Simulation summary

| formula | space group | case | method | remark | result |
|---|---|---|---|---|---|
| HNMe2 adsorbed on Si(111), with one H on each top Si atom | - | adsorbed without dissociation, 0.87/nm² | CCSD(T)-corrected RPA+rSE//r2SCAN+rVV10 | not checked against measurements | adsorption energy (negative if bound) -0.27 eV |
| gas-phase dissociative electron attachment e⁻ + RuCpEt → RuEt + Cp⁻ | - | - | r2SCAN-D4//ωB97X-D3(BJ) | not checked against measurements; a species has a lower, rearranged form | thermochemical threshold energy at 0 K 2.42 eV |
| C$_{2}$H$_{2}$/Al$_{3}$Ta(110) (Al-terminated) | - | - | rev-vdW-DF2 | - | zero-point energy change on adsorption 0.08 eV; net Bader charge on the adsorbate -1.71 e; work function change on adsorption (one adsorbate per 1.4 nm²) -0.07 eV; highest harmonic wavenumber of the adsorbate 2967 cm-1 |
| gas-phase dissociative ionization e⁻ + FeCpCl(CO) → FeCp(CO) + Cl⁺ + 2 e⁻ | - | - | PBE0-D3(BJ)//ωB97X-D3(BJ) | not checked against measurements; a ground state's spin is unsure | thermochemical threshold energy at 0 K 16.23 eV |
| monoclinic Ga$_{2}$O$_{3}$ | - | H–Li defect pair (H$_\text{i}$–Li$_\text{Ga}$), lowest-energy structure taken separately for each charge | DFT-HSE06 | not checked against measurements | transition level above valence band (0/-1) 1.34 eV; pressure coefficient of the transition level's height above the valence band (0/-1) -7 meV/GPa; pressure coefficient of the transition level's depth below the conduction band (0/-1) 53 meV/GPa |
| low-density a-InGaZnO$_{4}$ model with ρ = 4.75 g·cm⁻³ | - | O atom (bonded to 1 In and 2 Ga; 3.05 Å from the defect) at interstitial H (charge -1; as a hydroxyl; nearest metals Zn at 2.5 Å, In at 2.8 Å, Ga at 2.9 Å, In at 2.9 Å and Ga at 3.5 Å) | DFT-r2SCAN | such values missed their lab check; a learned potential made the glass; it may ionize in a larger cell; metals trap two of the electrons, and in HSE06 such forms are almost never as stable as charge +1; includes a lasting rearrangement of the glass | quadrupole coupling C_Q of ¹⁷O 5.54 MHz; field-gradient asymmetry η 0.42 |
| additional H atom in a-Mo$_{2}$C | - | no ZPVE, mean of per-cell values | RPBE on rescaled r2SCAN geometries | not checked against measurements; a learned potential made the glass | solution energy at the most stable site (per atom, from H2 gas) 0.02 eV |
| gaseous SiMe3(OPh) | - | name: trimethyl(phenoxy)silane | ωB97M-V without VV10//ωB97X-D3(BJ) | not checked against measurements | mean static electronic polarizability 20.0 Å³ |
| rutile TiO2 with 2 Sc for Ti and 1 O vacancy in 8 formula units | - | lowest arrangement found, (101) film clamped to the lattice of IrO2, space group P1, the ideal rutile cell's axes | DFT-PBEsol | not checked against measurements | lattice constant a 4.643 Å; lattice constant b 4.476 Å; lattice constant c 3.069 Å; volume per formula unit 31.81 Å³; largest deviation of a cell angle from 90° 3.5 degrees |
| second transition state in the aqueous cleavage of the Si-N bond of Si(NH2)3-NHSiF3 (a cluster model of silicon nitride) by F⁻ | - | 3 further explicit waters, etchant at 1 mol/L, associative path; at this point: Si-N breaks | B3LYP-D4/C-PCM | - | Si-N distance (bond to the leaving group) 3.264 Å; magnitude of the imaginary frequency 52 cm-1 |
| Si-doped tetragonal Hf$_{0.5}$Zr$_{0.5}$O$_{2}$ (P42/nmc) with 9.38% of the cation sites substituted | - | stress-free, Zr$_{15}$Hf$_{14}$Si$_{3}$O$_{64}$ SQS supercell, one configuration | r2SCAN+rVV10 | this method missed its lab check; the tetragonal cell is distorted, and is tetragonal only on average | energy relative to the polar Pca21 phase -73.7 meV per formula unit |
| bare Mo(110) slab | - | tetrakis(dimethylamido)hafnium adsorbed on a full inhibitor layer of butylphosphonic acid (bound by BuPO3H2 → PC4H10O3* + ½ H2; 5.9 per nm²), less one molecule per cell,, lateral cell area 1.54 nm², under 10 Pa of gas | transition-state theory on optB88-vdW//r2SCAN+rVV10 | not checked against measurements; the reference layer relaxed to a lower form; with estimated vibrations | log10 of the equilibrium fractional coverage by the intact molecule, ignoring reactions (250 °C) -8.2 |
| a-InGaZnO (In:Ga:Zn = 3:1:2) | - | O atom (bonded to 3 In and 1 Zn; 3.78 Å from the defect) at an O vacancy (charge 0; the missing O was bonded to 3 In and 1 Zn; nearest metals Zn at 1.6 Å, In at 1.9 Å, In at 2.5 Å, In at 2.9 Å and In at 3.1 Å) | DFT-r2SCAN | such values missed their lab check; a learned potential made the glass; it may ionize in a larger cell | quadrupole coupling C_Q of ¹⁷O 1.37 MHz; field-gradient asymmetry η 0.56 |
| clean wurtzite ZnO(10$\bar{1}$0) surface | - | etch step CHF3(g) → CHF2 (on 1 O) + F (on 2 Zn) (CHF3 breaking its C-F bond), supercell cross-section 1.34 nm² | r2SCAN+rVV10 | - | highest occupied level of the slab (before the step, relative to vacuum) -5.91 eV; lowest unoccupied level of the slab (before the step, relative to vacuum) -4.68 eV; change in the cell's outward dipole (at the transition state, from the surface before the step) 0.19 e Å |
| B3 AlAs | - | H–O defect pair (H$_\text{i}$–O$_\text{As}$), lowest-energy structure taken separately for each charge | DD-r2SCAN | not checked against measurements | lowest principal value of the elastic dipole (positive if it expands the crystal) (charge +2, Fermi level at the valence band top) -4.6 eV; middle principal value of the elastic dipole (positive if it expands the crystal) (charge +2, Fermi level at the valence band top) 4.0 eV; highest principal value of the elastic dipole (positive if it expands the crystal) (charge +2, Fermi level at the valence band top) 5.3 eV |
| a-InGaZnO (In:Ga:Zn = 3:1:1) | - | hydroxyl's O at interstitial H (charge +1) | r2SCAN with half a core hole | such values missed their lab check; a learned potential made the glass; some sites include a lasting rearrangement of the glass | centroid of the O K-edge absorption (over 528 to 548 eV, with 1 eV broadening, calibrated to ZnO's measured peak, highest of 16 sites) 540.20 eV; scatter (1σ) of the centroid of the O K-edge absorption (over 16 sites) 0.24 eV; shift of the onset of the O K-edge absorption (relative to the same atom without the defect, mean over 16 sites) 2.09 eV; shift of the onset of the O K-edge absorption (relative to the same atom without the defect, lowest of 16 sites) 1.08 eV; shift of the onset of the O K-edge absorption (relative to the same atom without the defect, highest of 16 sites) 2.67 eV; scatter (1σ) of the shift of the onset of the O K-edge absorption (over 16 sites) 0.39 eV |
| the gas-phase dissociation CrO2H(OiPr)⁺ (rearranged) → CrO2H + OiPr⁺ (rearranged) | - | - | ωB97M-V//ωB97X-D3(BJ) | not checked against measurements; the double hybrid and the other functionals disagree | dissociation energy at 0 K 1.80 eV |
| 4H-SiC | - | F–B defect pair (F$_\text{i}$–B$_\text{C}$), 4H polytype, charge +1, spin 1/2, on the quasi-cubic site of C, about Cs symmetry, nucleus: C with 4 Si at 1.84 to 1.91 Å, 2.92 Å from the atom with the most spin | DD-PBE0 on HSE06 geometries | - | isotropic ¹³C hyperfine coupling a 22.9 MHz; axial ¹³C hyperfine coupling b (A∥ = a + 2b) 10.9 MHz; net spin on the atom (in its Voronoi cell) 0.100 electrons |
| layered hexagonal (held flat) AlN with Ca on 8.33% of the cation sites and Ti on 8.33% of the cation sites | - | stress-free, one quasi-random Al40Ca4Ti4N48 cell | HSE06 on r2SCAN+rVV10 geometries | this method missed its lab check | theoretical band gap (counting any defect levels) 2.38 eV |
| cubic SrTiO$_{3}$ | Pm$\bar{3}$m, no. 221 | cubic perovskite-type, shear loading on the (001)[100] system, other σ$_{ij}$ = 0 | DFT-r2SCAN | in r2SCAN the structure is unstable, or nearly so, even before it's strained | true shear stress (at 21% shear strain) 25.9 GPa; true shear stress (at 24.5% shear strain) 29.3 GPa; true shear stress (at 28% shear strain) 31.5 GPa; true shear stress (at 31.5% shear strain) 32.1 GPa; true shear stress (at 35% shear strain) 31.2 GPa |
| tetragonal TiAl$_{3}$ | I4/mmm, no. 139 | magnesium impurity atoms dissolved, rich conditions defined by equilibrium with the elemental solids or by vacancy formation energies falling to zero, other intermetallic or compound phases disregarded | PBEsol on r2SCAN geometries | the same calculation in r2SCAN missed its lab check; this route is in doubt | equilibrium activation energy of diffusion by Al vacancies, from its most stable site (Ti-rich) 2.78 eV; equilibrium activation energy of diffusion by Al vacancies, from its most stable site (Al-rich) 3.89 eV |
| SiO$_{2}$/GaN (polar faces) | - | O atom (bonded to 2 Si at 1.63 to 1.65 Å with an angle of 140°; 3.2 Å from the defect's centre; 2.3 Å into the amorphous SiO2 from the interface at the Ga face (0001) of GaN) at an O vacancy (charge 0; 4.4 Å into the amorphous SiO2 from the interface at the Ga face (0001) of GaN) in a stack | r2SCAN ΔSCF on HSE06 geometries | atoms' shifts narrowly missed their lab check; one small model of the interface | core-level O 1s binding-energy shift (relative to the mean line inside the amorphous SiO2 without the defect) -0.43 eV |
| Si–O bond cleavage in Si(OH)F$_{2}$-OSiH$_{3}$ (a cluster model of SiO$_{2}$) by F⁻ in aqueous solution | - | explicit solvation by 3 further H2O, 1 mol dm⁻³ etchant, by an associative mechanism | DLPNO-CCSD(T)/CBS//B3LYP-D4 plus ωB97M-V/SMD solvation | this method missed its lab check; the change with temperature is unreliable | log10 of the Eyring rate per bond in s⁻¹ (80 °C, 1 mol/L of etchant) 0.3 |
| amorphous In-Zn oxide (In:Zn = 1:2) | - | Zn atom (neighbours O at 1.88, 1.90 and 1.97 Å; H at 1.66 Å; nearest metal Zn at 2.77 Å; 1.66 Å from the defect) at interstitial H (charge 0; as H on metal; nearest metals Zn at 1.7 Å, In at 2.2 Å, Zn at 2.3 Å, Zn at 2.7 Å and In at 3.2 Å) | HSE06 on r2SCAN geometries | a learned potential made the glass; the structure isn't a minimum in HSE06; this form is never the stable one in HSE06 | net s spin on the atom (in its PAW sphere) -0.012 electrons; net p spin on the atom (in its PAW sphere) 0.031 electrons; net d spin on the atom (in its PAW sphere) 0.068 electrons |
| the reaction SiClI3* → SiI3* + Cl* on Si-terminated C49-TiSi2(021) (axes a < c < b) | - | - | harmonic transition-state theory on RPBE//rev-vdW-DF2 | the surface itself rearranges; an adsorbate has partly split; the path may rise further; only an estimate, as no saddle converged; further bonds break past the saddle | log10 of the backward rate constant in s⁻¹ (300 °C, per site at unit coverages) 2.4 |
| gaseous GaMe3(AsH3) | - | name: (arsine)trimethylgallium | ωB97M-V without VV10//ωB97X-D3(BJ) | - | dipole moment 2.57 D |
| free-standing (011) slab of polar orthorhombic (Pca21) HfO$_{2}$ with 8 cation layers | - | polar axis along c, under +3% biaxial strain, 1 OH⁻ adsorbed on the positive surface and 1 H⁺ on the negative surface per 39 Å² cell | PBEsol on r2SCAN+rVV10 geometries | not checked against measurements; sensitive to the arrangement of H | vacuum level at the polarization's positive face minus that at its negative face 1.64 eV |
| cation–anion codoped Pca2₁ Hf$_{0.5}$Zr$_{0.5}$O$_{2}$ (Ga on 6.25% of cation sites, F on 3.12% of anion sites) | - | fully relaxed, one Hf$_{15}$Zr$_{15}$Ga$_{2}$O$_{62}$F$_{2}$ special quasirandom structure (SQS), single-domain, x_1 along the long axis and x_3 along P, with P referenced to fluorite | DFT-HSE06 | not checked against measurements | elastic constant C11 303 GPa; elastic constant C22 391 GPa; elastic constant C33 399 GPa; elastic constant C23 129 GPa; elastic constant C13 86 GPa; elastic constant C12 111 GPa |
| amorphous In-Ga-Zn oxide (In:Ga:Zn = 1:2:1) | - | O atom (of a hydroxyl; neighbours Ga at 1.85 Å (which has 4 O), In at 2.13 Å (5 O); H at 0.999 Å; 1.0 Å from the defect) at interstitial H (charge -1; as a hydroxyl; nearest metals Ga at 2.5 Å, Ga at 2.6 Å, Ga at 2.6 Å, In at 2.7 Å and Ga at 3.4 Å) | LAK ΔSCF on r2SCAN geometries | a learned potential made the glass; metals trap two of the electrons, and in HSE06 such forms are almost never as stable as charge +1; includes a lasting rearrangement of the glass; without the cell's charged background, about 0.2 eV higher per unit of positive charge | core-level O 1s binding-energy shift (relative to its element's mean in the defect-free film) 1.18 eV |
| SiBrCl adsorbed on Si-terminated tetragonal MoSi2(112) | - | - | optB88-vdW//rev-vdW-DF2 | the same calculation in rev-vdW-DF2 missed its lab check | formation energy (against HCl(g), SiH4(g), HBr(g) and H2(g)) -2.40 eV |
| gaseous TaCl3I | - | name: trichloroiodotantalum | PBE0-D3(BJ)//ωB97X-D3(BJ) | not checked against measurements; probably a little low, as the bonds to iodine come out too short | vertical electron affinity 1.74 eV; anion vertical detachment energy 2.30 eV |
| gaseous Ti(NHMe)(OMe)3⁻ | - | doublet, anion of: trimethoxo(methylamido)titanium | ωB97X-D3(BJ) | - | Ti-N distance 1.976 Å; shortest Ti-O distance (center to ligand) 1.911 Å; longest Ti-O distance (center to ligand) 1.938 Å; smallest N-Ti-O angle 100 degrees; largest N-Ti-O angle 111 degrees; smallest O-Ti-O angle 109 degrees |